Calculated properties

[r²SCAN] B₂CRh₂Th [I4/mmm, No. 139]: calculated band gap = 0.00 eV
[r2SCAN+rVV10] ordered Cs₀.₄Rb₀.₂Na₀.₄H [I4/mmm, No. 139]: density = 2.91 g/cm³, energy above competing phases = 6 meV/atom, cohesive energy = 1.92 eV/atom
[Boltzmann equation in PET-MAD, on a structure that the potential relaxed and DFT didn't] BaGaBO4 [P-6], temperature: 300: mean lattice thermal conductivity at 300 K by the Boltzmann equation in a learned potential = 4.08 W/(m K), lattice thermal conductivity in its best direction at 300 K by the Boltzmann equation in a learned potential = 5.98 W/(m K), lattice thermal conductivity in its worst direction at 300 K by the Boltzmann equation in a learned potential = 3.12 W/(m K), ratio of the best direction's lattice thermal conductivity to the worst's at 300 K by the Boltzmann equation in a learned potential = 1.92, mean lattice thermal conductivity with one isotope of each element at 300 K by the Boltzmann equation in a learned potential = 4.10 W/(m K), mean width of the phonons, as a share of their frequency, at 300 K by the Boltzmann equation in a learned potential = 3.6 %
[r2SCAN+rVV10] In₅S₆Tl [P2₁/m, No. 11] (remark: without LO-TO splitting): top optical phonon = 330 cm-1
[r²SCAN] BaBr₆O₂U [P-1, No. 2]: volume = 33.2 Å³/atom
[r²SCAN] Al₃Cu₂Y [P6/mmm, No. 191]: calculated band gap = 0.00 eV
[PBE, from the Fermi surface] L10 IrTa: mean plasma frequency = 7.42 eV
[r2SCAN+rVV10] CdCl2-type I₂Ni: density = 5.92 g/cm³, energy above competing phases = -180 meV/atom, cohesive energy = 2.94 eV/atom; vs expt.: density = 5.834 g/cm³ (hexagonal), cohesive energy = 2.48 eV per atom (heats of formation)
[r2SCAN+rVV10] AuNaSe [Cmme, No. 67] (remark: without LO-TO splitting): top optical phonon = 243 cm-1
[r²SCAN] Ga₄LiYb [P-6m2, No. 187]: energy of formation = -0.52 eV/atom
[HSE] HfO₆Pt₂ [P-31m, No. 162]: calculated least direct gap = 3.41 eV
[r2SCAN+U] La2FeRhO6 [R-3]: mean electron mass = 3.21 m_e
[r2SCAN+rVV10] BiScN2 [R-3m]: lowest optical vibration = 48 cm⁻¹, highest vibration at Γ, with the longitudinal shift = 544 cm⁻¹
[HSE] delafossite LaCuO2 [R-3m]: energy of formation = -2.43 eV/atom
[r²SCAN] Ca₅F₂₈LaLi₁₅ [P4mm, No. 99]: volume = 10.3 Å³/atom
[r²SCAN] FeIr₄Zn₃ [Im-3m, No. 229]: root-mean-square Fermi velocity = 5.93 10⁵ m/s
[HSE06, on the structure from r2SCAN] Ge₃LuO₉Rb₃ [P1, No. 1]: electronic permittivity in HSE06 = 2.73
[r²SCAN] ordered Zr₀.₅Ti₀.₅S₂ [P2/m, No. 10]: electronic permittivity = 10.21, lowest optical vibration at Γ = -20 cm⁻¹, highest vibration at Γ, with the longitudinal shift = 367 cm⁻¹
[r2SCAN+rVV10] KTe₃YZn [Cmcm, No. 63]: energy of formation = -1.27 eV/atom
[GGA-PBEsol] PbSn [P4/mmm, No. 123]: density = 9.55 g/cm³, states at Fermi level = 0.42 per eV per atom
[r2SCAN+rVV10] BiLaNaSb [P4/nmm, No. 129]: net moment = 0.00 μB/atom
[r²SCAN] NTh₃Tl [Pm-3m, No. 221]: density = 12.09 g/cm³, energy above competing phases = 38 meV/atom, cohesive energy = 5.69 eV/atom, states at Fermi level = 0.86 per eV per atom
[isotropic Eliashberg theory in PBEsol] Mo₂CH [I4₁/amd, No. 141]: superconducting temperature by isotropic Eliashberg theory = 10.7 K
[GGA-PBEsol] Cl₆Na₂RbTb [R3, No. 146]: largest longitudinal piezoelectric stress coefficient = 0.25 C/m², largest longitudinal piezoelectric strain coefficient = 14.9 pC/N, largest longitudinal piezoelectric voltage coefficient = 221.2 mV m/N, largest piezoelectric shear coefficient = 16.1 pC/N, hydrostatic piezoelectric coefficient = 8.2 pC/N, largest coupling of a longitudinal thickness vibration = 4.1 %
[r²SCAN] Ca₂O₇Ta₂ [P2₁, No. 4] (remark: without LO-TO splitting): top optical phonon = 901 cm-1
[r²SCAN] NiSiSr [P4/nmm, No. 129]: phonon-limited resistivity at 300 K along the best direction in r2SCAN = 22.23 μΩ cm, ratio of the highest to the lowest resistivity by direction in r2SCAN = 1.49, phonon-limited resistivity at 77 K by Ziman's formula in r2SCAN = 4.42 μΩ cm, rise of the phonon-limited resistivity with temperature at 300 K in r2SCAN = 0.36 % per K, Drude lifetime of the electrons at 300 K in r2SCAN = 11.5 fs, plasma energy in r2SCAN = 4.13 eV
[r²SCAN] LiNaO₄S [P31c, No. 159]: density = 2.34 g/cm³, energy above competing phases = 42 meV/atom, cohesive energy = 4.39 eV/atom; vs expt.: LiNaO4S (hexagonal, P31c): density = 2.54 g/cm³
[r²SCAN] Hf2CuAl5 [P4/mmm]: net moment = 0.00 μB/atom
[r²SCAN] AlBeCu₂ [Fm-3m, No. 225]: least plasma energy over polarisations = 8.35 eV, share of sunlight that a flat surface absorbs = 31 %, plasmonic quality −ε1/ε2 at 250 nm = 0.58, reflectance at 250 nm = 50 %, transmittance of daylight through a film 10 nm thick = 34 %, contrast of the reflectance between polarisations at 250 nm = 0 points
[HSE] Al₂LiO₆Sb [R3, No. 146]: energy of formation = -2.40 eV/atom
[r²SCAN] Rb3(CN)(N3)Br [P1]: density = 3.10 g/cm³, energy above competing phases = 126 meV/atom, cohesive energy = 4.00 eV/atom
[r²SCAN] NaLiW2N2F8 [C2]: energy of formation = -2.40 eV/atom